First-principles data

formula  space group  case  functional  remark  ionization potential (IP) [eV]  observed
wurtzite CdSe(101̄0) surface  -  d_slab = 14.9 Å  HSE06@PBE  -  6.20  CdSe (wurtzite, P63mc): ionisation energy = 6.62 eV (photothreshold)
MgCd2Te3  P3m1  (11-20) surface, 4.7 Å film  r²SCAN+D4  -  5.85  -
ordered Al₀.₇₅In₀.₂₅As₀.₂₅Sb₀.₇₅(112̄0) surface  #160  d_slab = 13.0 Å  rev-vdW-DF2  -  4.80  -
AlIn₄GaSe₆  -  free-standing 2D crystal  PBE  doubtful  5.82  -
MgS₂(112̄0) surface  #166  d_slab = 21.9 Å  HSE06  -  5.77  -
BaSnS2  -  (010) film, about 12 Å thick  PBEsol  -  3.76  -
fluorite CdF₂(110) surface  -  d_slab = 11.2 Å  LDA  -  7.64  CdF2 (Fm-3m): ionisation energy = 11.7 eV (photoemission threshold, UPS)
ScBS₃(100) surface  #119  d_slab = 6.8 Å  PBEsol  -  6.15  -
Ge2Sb2Se5  P-3m1  sheet, 2 layers  r2SCAN  -  5.01  -
CaAlAs(112̄0) surface  #156  d_slab = 9.9 Å  PBEsol  -  3.72  -
SrCd₂As₂(101̄1) surface  #164  d_slab = 3.4 Å  HSE06@PBE  -  4.24  -
MgZnO2  Pmc21  (010) surface, 17.0 Å film  LDA  -  6.73  -
rhombohedral Bi₂Se₃  -  free-standing 2D crystal, 3-layer stack  HSE03  -  5.77  -
ordered Zr₀.₅Hf₀.₅C(101̄0) surface  #166  d_slab = 3.8 Å  r2SCAN  -  3.66  -
PbSb2O6-type CaSb2O6  P-31m  (11-20) surface, 7.9 Å film  revTPSS  -  7.18  -
Bi₂Te₂Se  #166  free-standing 2D crystal, 1-layer-thick film  LDA  -  5.54  -